Calculated properties

CdMg2Ba3O6 (No. 5); optPBE-vdW; effective mass of electrons 0.46 m_0
In2GaAl2As5 (I-4m2); optB86b-vdW; effective mass of electrons 0.04 m_0